Computed values

At the HSE06 level, interstitial H near the SiO2/Si(001) interface (0.5 Å into the Si from interface 1, bonded to 2 Si at charge +1, bonded to 1 Si at charge -1) (remark: one site in one model; its depth differs with its charge; this method missed its lab check; includes rebonding) shows a vertical level above valence band of Si (charge 0 to +1) of 0.05 eV, a relaxation energy after the vertical transition (charge 0 to +1) of 0.74 eV and a mass-weighted displacement ΔQ between the charge states (+1/0) of 8.4 amu^½ Å.